Computed values

Task: estimate the MACE-MPA-0 (machine-learned potential) result for N-site C (site 2 of 4) in Ga5N4As (R3m) (1/16 substitution).
Answer: substitution energy 2.29 eV

Q: What does DFT-HSE06 give for Bi-site Pb in LaNiBi (P6_3/mmc) (1/12 substitution)?
A: The substitution energy is 0.83 eV.

Q: What does DFT-PBEsol give for Cu-site Ag (site 2 of 2) in Cu3VS2Te2 (Cmm2) (1/12 substitution)?
A: The substitution energy is 0.41 eV.

Q: What does PET-OMAD-S (machine-learned potential) give for Pd-site Li (site 1 of 3) in Mg2Pd8Zn (P4/mmm) (1/32 substitution)?
A: The substitution energy is -0.37 eV.

Q: What does HSE06+D3(BJ) give for Sb-site Na (3-fold site) in stibnite Sb2S3 (1/16 substitution) (remark: doubtful: it includes the strain energy of another functional's geometry)?
A: The substitution energy is 0.33 eV.

Q: What does DFT-PBEsol give for Sb substituting for Si (site 4 of 4) in NbW3Si8 (P4/mmm) (1 in 32)?
A: The substitution energy is 1.65 eV.

Task: estimate the MACE-MPA-0 (machine-learned potential) result for Bi substituting for Sn in SnTiO3 (Pm) (1 in 6) (remark: doubtful: it relaxed to a cell whose proportions differ from the given one's by over 8%).
Answer: substitution energy 0.46 eV

Q: What does DFT-r2SCAN give for Pd-site Nb in kotulskite (PdTe) (P6_3/mmc) (1/16 substitution)?
A: The substitution energy is 0.46 eV.

Task: estimate the rVV10 result for Te-site Bi (site 1 of 2) in Al2Te2BrI (Cm) (1/12 substitution) (remark: doubtful).
Answer: substitution energy 1.90 eV

Task: estimate the DFT-PBEsol result for Sn-site Co in A15 Nb3Sn (1/8 substitution).
Answer: substitution energy 1.11 eV

Task: estimate the r2SCAN+SOC result for Ge substituting for Ga in AgGaSTe (Cc) (1 in 8) (remark: doubtful: it includes the strain energy of another functional's geometry).
Answer: substitution energy 1.85 eV

Task: estimate the DFT (LDA) result for O-site N (site 2 of 3) in Sn5O6 (P2_1/c) (1/24 substitution) (remark: doubtful: it includes the strain energy of another functional's geometry).
Answer: substitution energy 4.01 eV

Q: What does DFT-PBEsol give for P-site Si (site 4 of 5) in In4Al4P5Sb3 (Pm) (1/10 substitution) (remark: doubtful)?
A: The substitution energy is 1.27 eV.

Q: What does SevenNet-0 (machine-learned potential) give for H-site F in CeIrAlH2 (P6_3/mmc) (1/12 substitution)?
A: The substitution energy is -2.63 eV.

Task: estimate the optB88-vdW result for Al-site Ga (next to 4 Al, 4 Nb and 4 Ti) in Ti3NbMoAl3 (P4mm) (1/12 substitution) (remark: doubtful: it includes the strain energy of another functional's geometry).
Answer: substitution energy -0.09 eV

Task: estimate the r2SCAN+rVV10 result for Ni-site Co (site 1 of 2) in CsNiF3 (R3m) (1/6 substitution) (remark: doubtful: it includes the strain energy of another functional's geometry).
Answer: substitution energy 0.23 eV